Calculated properties

Zn5Hg3S5Se3 (space group P3m1) (ε_biax = +1% in the (0001) plane, all other strains zero) was studied in r2SCAN, where its energy relative to the unstrained cell equals 1.836 meV/atom and its mean in-plane stress, positive in tension equals 1.346 GPa.
Within r2SCAN, RbBrF2 (space group R-3m) is found to have an elastic constant C44 of -1.41 GPa.
beta-HgS was studied in HLE16, where its onset of strong absorption (10 per μm) equals 2.035 eV, its reflectance at 589 nm equals 22.71 %, its refractive index at 589 nm equals 2.717, its extinction coefficient at 589 nm equals 0.496, its refractive index at 193 nm equals 1.498 and its extinction coefficient at 193 nm equals 0.038. When it is measured, the refractive index is 3.37 (at 589 nm, cation coordination 4, mean if anisotropic).
Ga3AlP2As2 (space group Cm) was studied in r2SCAN+D3(BJ), where its theoretical band gap equals 1.65 eV.
Li5NBr2 (space group Immm) was studied in PBEsol+D3(BJ), where its volume equals 16.3 Å³/atom.
Bi6RuO12 (space group R-3) was studied in MVS, where its net magnetic moment equals 0.11 μB/atom.
CoNiCu4Al4 (space group Cm) was studied in WC, where its density of states within about 0.2 eV of the Fermi level equals 0.535 states/eV per atom.
C15 Al2Y was studied in PBEsol, where its volume equals 19.8 Å³/atom.
NiPtCoSi3 (space group Pmm2) (biaxially strained by +0.5% in the (100) plane) was studied in TPSS, where its theoretical band gap equals 0.00 eV.
Within PBEsol, Al8P5As3 (space group Pm) is found to have a hole mass (harmonic mean over directions) of 0.313 m_e, an energy relative to the Amm2 order with 38% unlike pairs of -0.373 meV/atom, a shear modulus (Hill average) of 43.37 GPa, a Young's modulus (Hill average) of 110.4 GPa and a Poisson's ratio (Hill average) of 0.273.
Within r2SCAN+D3(BJ), PS3F (space group Pc) (+3.6% biaxial strain in the (100) plane) is found to have a volume of 23.3 Å³/atom.
Li4BaSb2 (space group R-3m) was studied in SCAN+rVV10, where its volume equals 24.5 Å³/atom.
Within LDA, Ni3CoSe4 (space group P-43m) (biaxially strained by -0.5% in the (110) plane) is found to have an energy relative to the unstrained cell of 0.226 meV/atom and a mean in-plane stress, positive in tension of -0.444 GPa.
KSrAs (space group P4/nmm) was studied in HSE06, where its theoretical smallest direct gap equals 1.626 eV, its hole mass (harmonic mean over directions) equals 0.907 m_e and its median energy of the optical transitions equals 4.166 eV.
C6H16Al2Cl4N2 (space group P-1) (under 0.5 GPa) was studied in rVV10, where its hole mass (harmonic mean over directions) equals 2.605 m_e.
Ru2Ge3 (space group R-3c) was studied in GLLB-SC, where its theoretical smallest direct gap equals 0.383 eV. Experiment gives Ru2Ge3 (high-temperature, P-4c2) a band gap of 0.34 eV (thermal gap).
Within rMS-RPBEl, In5MnLa (space group P4/mmm) (biaxially strained by -0.5% in the (100) plane) is found to have a theoretical band gap of 0.00 eV.
Al2CoIr2FeSc2 (space group P-4m2) was studied in MACE-MPA-0 (machine-learned potential), where its elastic constant C44 equals 93.76 GPa, its Poisson's ratio (Hill average) equals 0.274, its longitudinal speed of sound in a polycrystal equals 5.423 km/s, its transverse speed of sound in a polycrystal equals 3.024 km/s and its elastic Debye temperature equals 410.4 K.
TaMoN2 (space group Pmma) was studied in PBEsol, where its volume equals 10.1 Å³/atom.
TaPb2O4 (space group I4/mmm) was studied in HSE06 (remark: doubtful: the cell is unstable against strain in DFT), where its elastic constant C11 equals 281.8 GPa, its elastic constant C12 equals 86.80 GPa, its elastic constant C13 equals 86.77 GPa, its elastic constant C33 equals 167.1 GPa and its elastic constant C44 equals -88.33 GPa.
Co7Cr (space group P-6m2) was studied in r2SCAN (remark: doubtful), where its bulk modulus equals 112 GPa.
Within HSE06+D3, GaIn3TeSe2S (space group P2/m) is found to have a volume of 29.5 Å³/atom.
Within r2SCAN, LiNaAl2Se4 (space group I-42m) (on the lattice of LiAgAl2Se4) is found to have a theoretical band gap of 2.58 eV.
AlHf3 (space group Pm-3n) was studied in HSE06, where its shear modulus (Hill average) equals 59.12 GPa, its Young's modulus (Hill average) equals 149.7 GPa, its elastic constant C11 equals 202.5 GPa, its elastic constant C12 equals 58.92 GPa, its elastic constant C44 equals 51.90 GPa and its Poisson's ratio (Hill average) equals 0.266.
Sn4Se5Te3 (space group P3m1) (at the lattice parameters of W4Se5Te3) was studied in HSE06, where its theoretical band gap equals 0.00 eV.
C2F6Hg2O6S2 (space group P-1) (under 6 GPa) was studied in r2SCAN+D3(BJ) (remark: doubtful), where its hole mass (harmonic mean over directions) equals 4.948 m_e.
Within PBEsol, Tl2LiMnH6 (space group P-3m1) is found to have a density of 6.837 g/cm³, a mean distance to the nearest neighbour of 1.872 Å and a mean distance from the Tl site to its 18 nearest neighbours of 2.950 Å.
MoScBa2O6 (space group Fm-3m) was studied in PBEsol+DMFT, where its largest lasting moment of a d shell in the paramagnet equals 0.583 μB, its largest instantaneous moment of a d shell equals 1.642 μB and its mass enhancement of the quasiparticles equals 1.560.
Bi2Ti3ScP2 (space group P3m1) (P3m1 site ordering, fraction of unlike pairs = 26%) was studied in r2SCAN+SOC (remark: doubtful: a label or description may not fit the structure that was computed), where its density of states within about 0.4 eV of the Fermi level equals 0.611 states/eV per atom and its energy relative to the P3m1 order with 24% unlike pairs equals -1.323 meV/atom.
Pd6TaMg (space group P4/mmm) was studied in SevenNet-0 (machine-learned potential), where its volume equals 15.7 Å³/atom.
Within PBEsol, Bi4In2CuAu (space group P3m1) (biaxially strained by +0.5% in the (0001) plane) is found to have a density of states within about 0.2 eV of the Fermi level of 0.498 states/eV per atom, an energy relative to the unstrained cell of 0.220 meV/atom and a mean in-plane stress, positive in tension of 0.306 GPa.
Within MVS, La2Rh2PdSn3 (space group Amm2) (+2% biaxial strain in the (001) plane) is found to have a density of states within about 0.2 eV of the Fermi level of 0.687 states/eV per atom.